Simulation summary

4H-CSi, B-B pair (B(C)–B(C)), 4H polytype, charge -1, spin 1/2, on the quasi-cubic site of C and the quasi-cubic site of C, about Cs symmetry, nucleus: Si with 2 C at 1.87 to 1.88 Å and 2 B at 1.96 Å, 1.96 Å from the atom with the most spin; DD-PBE0 on HSE06 geometries; net spin within the atom's Voronoi cell: 0.101 electrons
diamond cubic Si, substitutional Mn (Mn(Si)), charge -1, spin 2, about Cs symmetry, nucleus: Si with 4 Si at 2.32 to 2.36 Å, 3.92 Å from the atom with the most spin, mean of 2 alike; PBEsol on HSE06 geometries (remark: may be spin-contaminated); net spin within the atom's Voronoi cell: 0.020 electrons